| Crystal | Space group | Method | Energy of formation [eV/atom] |
|---|---|---|---|
| TlCa2Ba2As | P4mm, tetragonal | r2SCAN | -0.78 |
| LiGaSeS | Cc | HSE06 | -1.10 |